DFT results

## threefold-coordinated Ge with two Si and one Ge neighbours and an unpaired dangling bond, near SiO<sub>2</sub> on relaxed Si<sub>0.75</sub>Ge<sub>0.25</sub>(001), 0.9 Å into the Si0.75Ge0.25 from interface 1, total charge 0, reaction: Ge-H → bare Ge + H in a nearby bond
RPBE + transition-state theory with a kT/h prefactor results
remark: one path at one site in one model; the same calculation in HSE06 missed its lab check
log10 of the zero-point-corrected forward rate per second (at 125 °C): -10.8
log10 of the zero-point-corrected forward rate per second (at 400 °C): -0.9

## a Si dangling bond (backed by two Si and one O) near the interface of HfO2 on Si(001), 0.6 Å into the Si from interface 2, the lower (001) face of Si against HfO2, total charge -1, reaction: Si-H → bare Si + H in a nearby bond
HSE06 + transition-state theory with a kT/h prefactor results
remark: one path at one site in one model; a carrier stays in the bands, so the reacting atoms have another charge; this method missed its lab check
log10 of the zero-point-corrected forward rate per second (at 125 °C): -20.1
log10 of the zero-point-corrected forward rate per second (at 400 °C): -6.4
log10 of the zero-point-corrected reverse rate per second (at 125 °C): 7.1
log10 of the zero-point-corrected reverse rate per second (at 400 °C): 9.7

## regular silicon–oxygen bond near the interface of SiO<sub>2</sub> on the polar faces of 4H-SiC (model 3), 0.2 Å into the amorphous SiO2 from interface 1, the Si face, (0001), of 4H-SiC against SiO2, total charge 0, reaction: Si-O + H2O → Si-OH + H-O
RPBE + transition-state theory with a kT/h prefactor results
remark: one path at one site in one model; a route with other bond changes is lower; HSE06 and r2SCAN have different tops; r2SCAN's zero-point terms may not suit the hybrids; not checked against measurements
log10 of the zero-point-corrected forward rate per second (at 125 °C): -7.8
log10 of the zero-point-corrected forward rate per second (at 400 °C): 0.9
log10 of the zero-point-corrected reverse rate per second (at 125 °C): -12.3
log10 of the zero-point-corrected reverse rate per second (at 400 °C): -1.8

## intact Ge–O bond near the interface between Al<sub>2</sub>O<sub>3</sub> and Ge(001), 0.1 Å into the amorphous Al2O3 from interface 1, the upper (001) face of Ge against Al2O3, total charge 0, reaction: Ge-O + H2 → Ge-H + H-O
HSE06 + transition-state theory with a kT/h prefactor results
remark: one path at one site in one model; not checked against measurements
log10 of the zero-point-corrected forward rate per second (at 125 °C): 4.5
log10 of the zero-point-corrected forward rate per second (at 400 °C): 8.2
log10 of the zero-point-corrected reverse rate per second (at 125 °C): 6.0
log10 of the zero-point-corrected reverse rate per second (at 400 °C): 9.1

## regular Hf-O bond near the o-HfO<sub>2</sub>(100)/a-SiO<sub>2</sub> interface, 0.6 Å into the orthorhombic HfO2 from interface 1, total charge 0, reaction: Hf-O + H2O → Hf-OH + H-O
RPBE + transition-state theory with a kT/h prefactor results
remark: one path at one site in one model; a route with other bond changes is lower; not checked against measurements
log10 of the zero-point-corrected forward rate per second (at 125 °C): -1.2
log10 of the zero-point-corrected forward rate per second (at 400 °C): 4.8
log10 of the zero-point-corrected reverse rate per second (at 125 °C): 6.5
log10 of the zero-point-corrected reverse rate per second (at 400 °C): 9.3

## Ge dangling bond with two Ge and one Si back-bond near the SiO<sub>2</sub>/Si<sub>0.25</sub>Ge<sub>0.75</sub>(001) interface, the Si<sub>0.25</sub>Ge<sub>0.75</sub> relaxed, 0.5 Å into the Si0.25Ge0.75 from interface 2, total charge -1, reaction: Ge-H + H in a bond of the channel → bare Ge + H2
r²SCAN + transition-state theory with a kT/h prefactor results
remark: one path at one site in one model; the bonds that change differ from those named; the same calculation in HSE06 missed its lab check
log10 of the zero-point-corrected forward rate per second (at 125 °C): 0.5
log10 of the zero-point-corrected forward rate per second (at 400 °C): 5.8